Relaxed structures from a DFT study of interstitial C near the interface of SiO2 on the polar faces of 4H-SiC (model 3)

They can include metastable forms and reference structures, such as a clean host or a free molecule. Learned potentials proposed many of the starting structures, and made any amorphous part.

A periodic cell (C92H8O62Si119, charge -2), relaxed in r2SCAN:
281
Lattice="11.0972 0 0 -0.4268 11.089 0 -0.2774 0.1456 26.3739" pbc="T T T"
C 4.102 4.514 0.62
C 7.989 0.812 0.674
C 5.001 1.553 0.701
C 1.946 2.156 0.722
C 10.1 3.032 0.723
C 7.126 3.798 0.674
C 1.148 5.255 0.726
C 3.268 7.514 0.681
C 5.442 9.663 0.657
C 9.28 6.011 0.784
C 6.286 6.734 0.771
C 0.324 8.303 0.767
C 2.322 10.485 0.8
C 11.054 0.073 0.875
C 8.457 9.007 0.864
Si 3.68 2.764 1.225
Si 4.069 10.905 1.224
Si 9.735 1.281 1.284
Si 6.705 2.052 1.297
Si 0.722 3.501 1.275
Si 8.84 4.277 1.309
Si 5.823 5.006 1.295
Si 2.86 5.796 1.272
Si -0.099 6.542 1.286
Si 7.996 7.23 1.349
Si 4.959 7.958 1.298
Si 2.039 8.75 1.368
Si 7.104 10.207 1.361
Si 10.177 9.483 1.487
Si 1.596 0.564 1.628
C 9.691 1.31 3.224
C 6.705 2.053 3.2
C 3.704 2.784 3.174
C 0.733 3.519 3.203
C 8.84 4.267 3.213
C 5.841 5.004 3.199
C 2.864 5.747 3.199
C -0.108 6.505 3.215
C 7.995 7.238 3.243
C 5 7.97 3.22
C 7.132 10.191 3.249
C 4.149 10.918 3.194
C 2.021 8.71 3.288
C 10.138 9.445 3.35
C 1.588 0.572 3.438
Si 6.268 0.325 3.835
Si 8.415 2.54 3.832
Si 5.412 3.28 3.809
Si 2.439 4.022 3.814
Si 10.561 4.771 3.818
Si 7.557 5.499 3.828
Si 4.564 6.244 3.824
Si 6.7 8.458 3.848
Si 3.321 1.066 3.876
Si 0.289 1.818 3.893
Si 1.598 6.982 3.851
Si 9.708 7.713 3.88
Si 3.726 9.202 3.855
Si 8.844 10.683 3.88
Si 0.75 9.916 3.954
C 6.286 0.318 5.747
C 8.418 2.538 5.743
C 5.428 3.276 5.724
C 2.447 4.015 5.735
C 10.563 4.763 5.739
C 7.564 5.495 5.737
C 4.575 6.236 5.736
C 3.317 1.064 5.78
C 0.301 1.812 5.79
C 1.597 6.971 5.764
C 9.707 7.707 5.782
C 6.713 8.45 5.755
C 3.731 9.196 5.768
C 0.745 9.923 5.838
C 8.848 10.672 5.782
Si 6.709 2.043 6.344
Si 8.855 4.266 6.343
Si 5.854 5.002 6.341
Si 1.596 0.575 6.395
Si 9.697 1.309 6.378
Si 3.727 2.79 6.36
Si 0.744 3.534 6.372
Si 2.874 5.738 6.361
Si -0.104 6.482 6.378
Si 7.996 7.218 6.364
Si 5.003 7.956 6.365
Si 2.03 8.689 6.401
Si 10.128 9.434 6.406
Si 7.14 10.171 6.37
Si 4.16 10.915 6.378
C 6.714 2.033 8.239
C 8.867 4.263 8.238
C 5.859 4.999 8.239
C 1.597 0.57 8.303
C 9.707 1.296 8.266
C 3.727 2.786 8.254
C 0.753 3.529 8.274
C 2.877 5.737 8.266
C -0.096 6.488 8.281
C 8.006 7.216 8.258
C 5.004 7.947 8.266
C 2.029 8.689 8.303
C 10.135 9.433 8.309
C 7.147 10.155 8.268
C 4.157 10.907 8.272
Si 7.152 3.766 8.831
Si 10.982 0.072 8.926
Si 8.001 0.796 8.862
Si 4.998 1.55 8.87
Si 2.034 2.297 8.912
Si 10.141 3.018 8.871
Si 4.149 4.502 8.878
Si 1.175 5.252 8.904
Si 9.293 5.992 8.875
Si 6.302 6.725 8.865
Si 3.301 7.451 8.914
Si 0.323 8.21 8.937
Si 8.435 8.929 8.919
Si 5.437 9.67 8.884
Si 2.452 10.417 8.911
C 8 0.779 10.742
C 7.161 3.762 10.702
C 10.981 0.075 10.847
C 4.994 1.544 10.761
C 2.043 2.298 10.829
C 10.146 3.002 10.758
C 4.148 4.496 10.777
C 1.174 5.249 10.81
C 9.313 5.991 10.766
C 6.316 6.723 10.75
C 3.298 7.441 10.831
C 8.452 8.915 10.842
C 5.441 9.658 10.777
C 2.455 10.418 10.812
C 0.333 8.219 10.865
Si 6.72 2.03 11.286
Si 8.878 4.255 11.309
Si 5.875 4.992 11.303
Si 1.606 0.568 11.436
Si 9.665 1.302 11.427
Si 0.739 3.524 11.408
Si -0.091 6.485 11.45
Si 8.022 7.167 11.434
Si 5.022 7.927 11.389
Si 7.152 10.148 11.391
Si 4.171 10.9 11.393
Si 3.76 2.788 11.461
Si 2.875 5.706 11.459
Si 2.05 8.708 11.48
Si 10.148 9.446 11.514
C 6.719 2.006 13.1
C 8.908 4.263 13.136
C 5.863 4.993 13.122
C 1.613 0.595 13.323
C 0.713 3.523 13.293
C 5.033 7.888 13.267
C 7.143 10.12 13.272
C 4.197 10.89 13.283
C 9.616 1.308 13.359
C 3.797 2.789 13.446
C 2.875 5.675 13.414
C -0.064 6.491 13.367
C 8.032 7.119 13.367
C 2.087 8.729 13.415
C 10.16 9.469 13.486
Si 6.329 0.344 13.786
Si 0.246 1.798 13.842
Si 6.745 8.361 13.847
Si 3.367 1.033 13.915
Si 8.287 2.663 13.864
Si 5.652 3.31 13.892
Si 10.52 4.764 13.882
Si 7.54 5.275 13.883
Si 4.638 6.144 13.857
Si 2.394 3.917 14.036
Si 1.655 6.99 13.979
Si 9.723 7.689 14.014
Si 3.859 9.164 13.964
Si 8.783 10.668 14.006
Si 0.818 9.997 14.067
C 7.168 3.74 15.114
O 6.463 0.573 15.404
O 3.438 0.861 15.539
O 0.111 1.851 15.457
O 10.233 4.824 15.516
O 4.869 5.935 15.469
H 9.717 7.646 15.497
O 6.713 8.259 15.474
O 1.788 7.149 15.602
O 4.231 9.138 15.601
O 8.464 10.68 15.643
O 2.065 3.628 15.674
O 1.047 10.238 15.713
H 7.172 3.732 16.2
Si 1.038 2.628 16.522
Si 5.555 8.743 16.501
Si 7.121 11.111 16.472
Si 2.436 0.158 16.597
Si 10.554 4.866 17.099
Si 4.738 6.026 17.07
Si 1.899 6.738 17.148
O 1.726 1.428 17.342
O 6.301 9.954 17.284
O 7.951 1.193 17.491
O 0.022 3.405 17.51
O 0.652 5.836 17.483
O 3.201 5.86 17.471
O 5.236 7.515 17.503
O 5.514 4.82 17.787
O 2.801 10.529 17.787
O 9.388 5.487 18.031
O 1.849 7.959 18.178
Si 7.667 1.676 18.994
O 7.082 3.183 19.009
Si 5.769 4.106 19.223
O -0.454 7.624 19.397
Si 2.725 10.483 19.408
Si 9.763 6.246 19.453
Si 1.077 8.155 19.601
O 6.597 0.687 19.709
O 4.528 3.187 19.711
O 9.062 1.633 19.812
O 4.013 9.592 19.835
O 1.331 9.749 19.861
O 3.197 0.89 20.02
O 8.338 6.642 20.051
O 10.552 5.138 20.338
O 6.061 5.281 20.282
O 6.167 7.958 20.377
Si 3.907 2.127 20.795
Si 6.905 6.573 20.767
O 1.734 7.328 20.803
Si 4.98 8.906 20.947
Si 6.361 0.598 21.331
Si 9.134 1.709 21.433
O 5.09 1.508 21.708
O 5.691 10.142 21.737
O 2.886 2.854 21.791
Si 10.457 4.526 21.837
O 4.103 7.92 21.84
O 9.523 3.209 21.851
O 3.112 5.442 21.878
O 7.659 1.293 21.991
Si 2.765 7.03 22.035
O 10.168 0.659 22.055
O 7.152 6.371 22.352
O 0.803 4.227 22.451
Si 2.415 4.173 22.608
O 9.697 5.622 22.731
O 8.791 9.688 23.341
Si 8.304 6 23.427
O 2.155 7.348 23.448
Si 9.575 11.116 23.548
O 2.792 4.157 24.187
O -0.063 11.171 24.184
O 8.636 7.295 24.309
O 7.881 4.842 24.449
Si 8.04 8.773 24.45
O 8.99 0.897 24.468
O 6.434 8.626 24.499
O 5.338 4.375 24.611
O 3.915 9.114 24.593
O 7.004 2.432 24.678
O 5.937 11.088 24.654
O 3.893 6.5 24.859
Si 2.858 7.858 24.968
H -0.514 8.713 25.018
Si 3.903 4.926 25.13
O 1.488 8.73 25.147
Si 7.542 1.004 25.189
Si 6.768 3.925 25.19
Si 5.312 9.652 25.158
C 0.263 9.047 25.706
O 1.441 1.699 25.777
O 8.475 9.46 25.84
Si 0.447 11.029 25.771
H 4.72 1.695 25.975
H 9.841 3.167 25.997
H 0.862 5.401 25.998
H 6.008 6.891 26.048
H 8.998 6.167 26.069

A periodic cell (C92H8O62Si119, charge -2), relaxed in r2SCAN:
281
Lattice="11.0972 0 0 -0.4268 11.089 0 -0.2774 0.1456 26.3739" pbc="T T T"
C 4.12 4.523 0.589
C 0.035 0.07 0.742
C 8.029 0.803 0.661
C 5.026 1.542 0.692
C 1.957 2.204 0.746
C 10.13 3.029 0.72
C 7.136 3.783 0.669
C 1.16 5.242 0.743
C 3.296 7.51 0.666
C 5.512 9.658 0.683
C 9.301 5.986 0.786
C 6.31 6.73 0.76
C 0.344 8.19 0.789
C 8.512 8.999 0.817
C 2.413 10.428 0.839
Si 3.715 2.776 1.22
Si 9.769 1.279 1.264
Si 6.736 2.041 1.303
Si 0.727 3.52 1.331
Si 8.852 4.261 1.314
Si 5.845 5.001 1.296
Si 2.87 5.764 1.276
Si 8.03 7.22 1.337
Si 5.013 7.961 1.327
Si 4.19 10.896 1.281
Si -0.098 6.478 1.362
Si 2.033 8.674 1.395
Si 10.237 9.456 1.398
Si 7.172 10.2 1.366
Si 1.624 0.562 1.615
C 9.729 1.289 3.192
C 6.729 2.033 3.192
C 3.724 2.775 3.154
C 0.749 3.511 3.225
C 8.857 4.249 3.209
C 5.859 4.992 3.187
C 2.887 5.738 3.188
C -0.094 6.471 3.249
C 8.02 7.227 3.224
C 5.022 7.955 3.218
C 7.169 10.174 3.24
C 4.17 10.9 3.196
C 2.041 8.681 3.276
C 10.179 9.439 3.277
C 1.615 0.556 3.404
Si 6.302 0.31 3.841
Si 8.44 2.521 3.829
Si 5.438 3.266 3.813
Si 2.461 4.01 3.829
Si 7.577 5.485 3.832
Si 4.588 6.226 3.835
Si 3.347 1.06 3.88
Si 0.313 1.804 3.9
Si 10.568 4.748 3.853
Si 1.612 6.954 3.873
Si 9.731 7.707 3.874
Si 6.732 8.442 3.855
Si 3.747 9.181 3.863
Si 0.769 9.897 3.945
Si 8.882 10.663 3.868
C 6.306 0.3 5.737
C 8.441 2.516 5.73
C 5.445 3.26 5.715
C 2.466 4.002 5.732
C 10.575 4.743 5.75
C 7.582 5.481 5.729
C 4.592 6.219 5.731
C 6.731 8.433 5.746
C 3.334 1.05 5.766
C 0.323 1.792 5.781
C 1.616 6.953 5.766
C 9.724 7.699 5.765
C 3.746 9.178 5.759
C 0.765 9.907 5.814
C 8.874 10.654 5.761
Si 6.727 2.028 6.349
Si 1.617 0.558 6.402
Si 9.717 1.29 6.383
Si 3.746 2.776 6.37
Si 0.761 3.517 6.384
Si 8.866 4.247 6.356
Si 5.871 4.987 6.35
Si 2.893 5.722 6.377
Si -0.092 6.469 6.389
Si 8.013 7.205 6.371
Si 5.022 7.94 6.373
Si 2.045 8.675 6.409
Si 10.148 9.419 6.409
Si 7.162 10.155 6.371
Si 4.176 10.899 6.383
C 6.724 2.023 8.232
C 8.873 4.25 8.236
C 5.868 4.987 8.236
C 1.61 0.556 8.292
C 9.719 1.284 8.259
C 3.739 2.775 8.253
C 0.763 3.516 8.271
C 2.888 5.725 8.267
C -0.088 6.476 8.278
C 8.017 7.205 8.254
C 5.015 7.935 8.261
C 2.04 8.676 8.297
C 10.15 9.422 8.295
C 7.16 10.146 8.256
C 4.167 10.895 8.264
Si 7.159 3.756 8.844
Si 10.994 0.059 8.929
Si 8.011 0.786 8.868
Si 5.009 1.539 8.878
Si 2.042 2.284 8.918
Si 10.148 3.008 8.881
Si 4.16 4.491 8.895
Si 1.184 5.241 8.914
Si 9.301 5.978 8.886
Si 6.311 6.712 8.876
Si 3.311 7.441 8.924
Si 0.332 8.198 8.943
Si 8.448 8.923 8.919
Si 5.449 9.66 8.887
Si 2.462 10.404 8.915
C 8.003 0.775 10.737
C 7.162 3.757 10.706
C -0.109 0.065 10.832
C 4.998 1.536 10.761
C 2.044 2.289 10.819
C 10.146 2.998 10.758
C 4.153 4.491 10.787
C 1.178 5.242 10.809
C 9.314 5.982 10.768
C 6.317 6.713 10.753
C 3.301 7.435 10.83
C 8.458 8.914 10.82
C 5.446 9.651 10.77
C 2.458 10.408 10.807
C 0.337 8.211 10.86
Si 6.725 2.027 11.304
Si 8.874 4.247 11.338
Si 5.881 4.983 11.338
Si 1.607 0.56 11.436
Si 9.672 1.292 11.43
Si 0.738 3.514 11.413
Si 8.024 7.169 11.438
Si 5.026 7.917 11.396
Si 7.159 10.143 11.389
Si 4.175 10.892 11.395
Si 3.758 2.78 11.474
Si 2.877 5.698 11.473
Si -0.092 6.476 11.457
Si 2.052 8.697 11.488
Si 10.149 9.441 11.511
C 6.718 2.003 13.108
C 8.899 4.253 13.155
C 5.863 4.983 13.151
C 1.611 0.582 13.318
C 9.622 1.292 13.339
C 0.711 3.514 13.291
C 8.031 7.13 13.338
C 5.029 7.885 13.268
C 7.142 10.115 13.261
C 4.189 10.881 13.278
C 3.783 2.779 13.435
C 2.863 5.671 13.422
C -0.069 6.485 13.366
C 2.083 8.716 13.423
C 10.16 9.459 13.478
Si 6.325 0.337 13.77
Si 0.24 1.788 13.828
Si 6.748 8.356 13.831
Si 3.362 1.027 13.91
Si 8.281 2.652 13.912
Si 5.652 3.297 13.946
Si 10.513 4.756 13.877
Si 4.632 6.138 13.86
Si 2.388 3.908 14.033
Si 7.541 5.271 13.959
Si 1.64 6.981 13.998
Si 9.709 7.681 14.001
Si 3.857 9.158 13.965
Si 8.783 10.664 13.989
Si 0.809 9.989 14.061
C 7.162 3.704 15.147
O 6.429 0.518 15.395
O 0.107 1.843 15.446
O 3.423 0.851 15.538
O 10.264 4.826 15.517
O 4.804 5.96 15.483
H 9.694 7.633 15.486
O 6.708 8.262 15.462
O 1.735 7.14 15.634
O 4.219 9.132 15.606
O 8.464 10.676 15.631
O 2.054 3.629 15.678
O 1.025 10.233 15.712
H 7.173 3.709 16.231
Si 7.111 11.091 16.445
Si 1.017 2.632 16.513
Si 5.556 8.742 16.49
Si 2.407 0.162 16.588
Si 10.522 4.858 17.103
Si 4.699 6.055 17.077
Si 1.84 6.745 17.186
O 1.706 1.434 17.341
O 6.31 9.939 17.288
O 7.908 1.186 17.466
O -0.006 3.396 17.512
O 0.608 5.826 17.544
O 3.169 5.913 17.525
O 5.234 7.529 17.514
O 5.479 4.852 17.802
O 2.746 10.534 17.805
O 9.317 5.467 18.007
O 1.748 7.95 18.247
Si 7.592 1.652 18.956
O 7.01 3.158 19.002
Si 5.7 4.085 19.203
Si 9.618 6.252 19.423
O 10.472 7.648 19.365
Si 2.587 10.5 19.414
O 4.446 3.153 19.635
Si 0.892 8.206 19.606
O 6.529 0.657 19.687
O 8.986 1.613 19.782
O 1.154 9.809 19.819
O 3.838 9.582 19.906
O 8.169 6.641 20.006
O 3.069 0.901 20.062
O 5.969 5.193 20.345
O 10.422 5.161 20.331
O 5.893 7.854 20.509
Si 3.836 2.146 20.763
Si 6.767 6.526 20.792
O 1.446 7.466 20.923
Si 4.769 8.898 21.043
Si 6.276 0.577 21.3
Si 9.048 1.689 21.39
O 5.025 1.523 21.672
O 5.572 10.136 21.748
O 2.887 2.975 21.761
O 9.434 3.182 21.83
Si 10.367 4.502 21.807
O 10.108 0.64 21.994
O 7.594 1.236 21.977
O 2.875 5.622 21.996
O 3.804 8.077 22.026
Si 2.435 7.197 22.189
O 0.707 4.161 22.432
O 7.097 6.35 22.37
Si 2.317 4.233 22.601
O 9.642 5.581 22.738
O 8.719 9.639 23.262
Si 8.262 5.982 23.425
Si 9.484 11.057 23.448
C 1.663 7.662 23.871
O 0.438 7.952 23.969
O -0.144 11.076 24.112
O 2.737 4.176 24.18
O 8.612 7.258 24.322
O 8.992 0.855 24.437
Si 8.048 8.736 24.427
O 7.837 4.847 24.47
O 6.439 8.623 24.524
O 5.306 4.261 24.597
O 7.05 2.422 24.668
O 3.985 6.469 24.721
O 3.933 9.123 24.714
O 5.94 11.097 24.663
Si 3.902 4.888 25.088
Si 3.057 7.78 25.137
Si 7.562 0.996 25.183
Si 6.758 3.898 25.191
Si 5.364 9.667 25.2
Si 0.818 0.409 25.563
O 1.356 1.986 25.7
O 8.536 9.446 25.788
O 1.742 10.57 25.787
H 4.756 1.664 25.967
H 9.888 3.201 25.996
H 0.837 5.399 26.017
H 6.032 6.887 26.038
H 9.065 6.151 26.072
H 0.079 8.331 26.057

A periodic cell (C92H8O62Si119, charge -2), relaxed in r2SCAN:
281
Lattice="11.0972 0 0 -0.4268 11.089 0 -0.2774 0.1456 26.3739" pbc="T T T"
C 8.068 0.77 0.649
C 4.143 4.487 0.607
C 3.292 7.472 0.592
C 0.071 0.053 0.719
C 5.051 1.514 0.706
C 10.155 3.006 0.72
C 7.155 3.748 0.67
C 1.175 5.214 0.74
C 5.52 9.639 0.686
C 1.992 2.187 0.764
C 9.317 5.958 0.781
C 6.33 6.697 0.762
C 0.358 8.17 0.773
C 8.525 8.971 0.793
C 2.451 10.412 0.872
Si 3.738 2.744 1.245
Si 9.809 1.249 1.255
Si 6.766 2.006 1.295
Si 0.753 3.489 1.335
Si 8.872 4.232 1.309
Si 5.869 4.97 1.3
Si 2.885 5.732 1.265
Si 8.048 7.196 1.331
Si 5.027 7.931 1.3
Si 4.212 10.878 1.31
Si -0.083 6.454 1.352
Si 2.051 8.657 1.37
Si 10.252 9.452 1.369
Si 7.196 10.174 1.358
Si 1.639 0.54 1.601
C 9.748 1.271 3.19
C 6.749 2.012 3.191
C 3.745 2.756 3.171
C 0.763 3.496 3.229
C 8.872 4.231 3.206
C 5.876 4.971 3.191
C 2.9 5.722 3.178
C -0.081 6.456 3.24
C 8.033 7.21 3.22
C 5.025 7.934 3.198
C 7.184 10.157 3.233
C 4.193 10.884 3.216
C 2.057 8.659 3.259
C 10.191 9.421 3.26
C 1.63 0.54 3.402
Si 6.323 0.292 3.849
Si 8.459 2.503 3.829
Si 5.457 3.247 3.818
Si 2.475 3.994 3.828
Si 7.593 5.469 3.829
Si 4.6 6.207 3.828
Si 6.741 8.427 3.843
Si 3.358 1.041 3.885
Si 0.329 1.787 3.898
Si 10.581 4.733 3.853
Si 1.625 6.939 3.866
Si 9.743 7.695 3.866
Si 3.758 9.164 3.862
Si 0.782 9.884 3.931
Si 8.899 10.648 3.86
C 6.318 0.292 5.742
C 8.451 2.509 5.731
C 5.458 3.251 5.719
C 2.476 3.996 5.733
C 10.583 4.737 5.75
C 7.591 5.473 5.728
C 4.6 6.211 5.727
C 6.736 8.424 5.738
C 3.343 1.042 5.771
C 0.333 1.784 5.781
C 1.624 6.945 5.761
C 9.733 7.691 5.76
C 3.754 9.168 5.757
C 0.773 9.897 5.807
C 8.884 10.644 5.756
Si 5.88 4.979 6.35
Si 1.624 0.548 6.4
Si 9.726 1.282 6.381
Si 6.739 2.02 6.353
Si 3.755 2.77 6.371
Si 0.769 3.511 6.384
Si 8.875 4.24 6.356
Si 2.9 5.716 6.376
Si -0.085 6.462 6.387
Si 8.021 7.197 6.366
Si 5.028 7.932 6.372
Si 2.052 8.666 6.407
Si 10.157 9.411 6.405
Si 7.172 10.146 6.369
Si 4.185 10.891 6.384
C 6.729 2.018 8.234
C 8.878 4.246 8.238
C 5.872 4.983 8.236
C 1.614 0.55 8.291
C 9.724 1.279 8.258
C 3.742 2.771 8.254
C 0.768 3.512 8.272
C 2.892 5.721 8.267
C -0.084 6.473 8.278
C 8.021 7.201 8.252
C 5.019 7.93 8.26
C 2.044 8.671 8.296
C 10.155 9.417 8.294
C 7.165 10.139 8.254
C 4.171 10.89 8.265
Si 7.163 3.753 8.845
Si 10.998 0.055 8.929
Si 8.015 0.782 8.867
Si 5.012 1.536 8.879
Si 2.044 2.28 8.919
Si 10.152 3.003 8.881
Si 4.162 4.488 8.897
Si 1.187 5.238 8.916
Si 9.305 5.976 8.888
Si 6.315 6.708 8.876
Si 3.313 7.437 8.926
Si 0.336 8.194 8.945
Si 8.452 8.918 8.919
Si 5.453 9.656 8.886
Si 2.464 10.4 8.916
C 8.002 0.774 10.737
C 7.161 3.758 10.706
C -0.11 0.063 10.832
C 4.997 1.537 10.761
C 2.042 2.288 10.82
C 10.145 2.998 10.759
C 4.149 4.491 10.791
C 1.177 5.243 10.813
C 9.316 5.983 10.772
C 6.316 6.713 10.753
C 3.299 7.435 10.833
C 8.457 8.912 10.822
C 5.445 9.651 10.768
C 2.455 10.406 10.809
C 0.336 8.211 10.865
Si 6.723 2.028 11.304
Si 8.874 4.248 11.338
Si 5.878 4.984 11.338
Si 1.605 0.561 11.438
Si 9.671 1.292 11.431
Si 0.737 3.515 11.416
Si 8.023 7.169 11.442
Si 5.026 7.92 11.396
Si 7.158 10.143 11.389
Si 4.172 10.894 11.393
Si 3.755 2.779 11.477
Si 2.873 5.703 11.483
Si -0.091 6.478 11.468
Si 2.049 8.697 11.494
Si 10.146 9.441 11.515
C 6.713 2.009 13.108
C 8.895 4.26 13.155
C 5.857 4.99 13.15
C 1.604 0.589 13.321
C 9.618 1.299 13.338
C 0.706 3.523 13.295
C 8.024 7.134 13.346
C 5.024 7.895 13.267
C 7.137 10.121 13.261
C 4.182 10.888 13.272
C 3.777 2.784 13.439
C 2.855 5.685 13.441
C -0.07 6.494 13.384
C 2.077 8.725 13.432
C 10.151 9.466 13.483
Si 6.316 0.342 13.763
Si 0.234 1.797 13.831
Si 6.741 8.364 13.837
Si 3.354 1.032 13.914
Si 8.277 2.659 13.912
Si 5.646 3.304 13.947
Si 10.506 4.763 13.886
Si 4.628 6.15 13.859
Si 2.383 3.917 14.039
Si 7.534 5.275 13.955
Si 1.636 7 14.037
Si 9.702 7.689 14.01
Si 3.851 9.17 13.964
Si 8.775 10.675 13.993
Si 0.799 9.998 14.065
C 7.157 3.718 15.146
O 6.402 0.523 15.386
O 0.093 1.864 15.449
O 3.411 0.846 15.541
O 10.236 4.834 15.523
O 4.809 5.991 15.48
H 9.683 7.646 15.495
O 6.697 8.277 15.468
O 4.211 9.154 15.603
O 8.446 10.705 15.634
O 2.047 3.642 15.681
O 1.726 7.201 15.681
O 1.001 10.246 15.716
H 7.166 3.719 16.229
Si 7.088 11.119 16.443
Si 1.006 2.651 16.516
Si 5.543 8.766 16.492
Si 2.387 0.17 16.593
Si 10.499 4.876 17.11
Si 4.676 6.086 17.07
Si 1.822 6.772 17.238
O 1.695 1.451 17.338
O 6.3 9.961 17.29
O 7.847 1.239 17.444
O -0.009 3.422 17.517
O 0.568 5.865 17.538
O 3.147 5.911 17.507
O 5.197 7.562 17.517
O 5.462 4.893 17.794
O 2.698 10.53 17.819
O 9.296 5.479 18.025
O 1.774 7.872 18.42
Si 7.527 1.709 18.933
O 6.947 3.212 18.995
Si 5.642 4.134 19.203
Si 2.523 10.539 19.433
Si 9.589 6.243 19.455
O 10.47 7.623 19.457
O 4.381 3.205 19.614
O 6.469 0.708 19.666
O 8.922 1.71 19.739
Si 0.868 8.223 19.734
O 1.097 9.835 19.819
O 3.781 9.638 19.94
O 2.992 0.961 20.034
O 8.131 6.644 20.016
O 10.378 5.126 20.348
O 5.899 5.247 20.346
O 5.854 7.906 20.519
Si 3.763 2.199 20.744
Si 6.719 6.569 20.794
Si 4.744 8.969 21.055
O 1.349 7.615 21.167
Si 6.215 0.649 21.282
Si 8.99 1.679 21.349
O 4.944 1.565 21.65
O 2.846 3.074 21.736
O 5.551 10.205 21.745
O 9.923 0.473 21.806
Si 10.34 4.475 21.828
O 7.505 1.36 21.947
O 9.5 3.107 21.875
O 2.812 5.722 22.083
O 3.799 8.153 22.069
Si 2.453 7.297 22.311
O 7.045 6.391 22.375
O 0.682 4.236 22.489
Si 2.287 4.293 22.631
O 9.567 5.548 22.731
O 8.485 9.559 23.146
O 1.025 10.354 23.102
Si 9.449 10.891 23.289
Si 8.203 5.987 23.422
C 0.07 10.794 23.829
O 2.02 7.537 23.887
O 2.721 4.207 24.203
O 8.626 7.248 24.319
O 9.065 0.728 24.38
Si 7.978 8.701 24.405
O 7.739 4.886 24.476
O 5.279 4.064 24.619
O 6.381 8.542 24.571
O 7.209 2.395 24.665
O 3.938 9.11 24.7
O 5.987 11.067 24.663
O 4.118 6.394 24.768
Si 3.939 4.81 25.113
Si 3.181 7.713 25.058
Si 7.66 0.936 25.155
Si 6.77 3.828 25.195
Si 5.365 9.663 25.206
Si 0.892 0.394 25.482
O 1.42 1.992 25.717
O 8.497 9.424 25.753
O 1.848 10.593 25.829
H 4.763 1.625 25.982
H 9.923 3.173 25.995
H 0.849 5.348 26.014
H 6.063 6.844 26.042
H 0.088 8.344 26.048
H 9.071 6.124 26.065
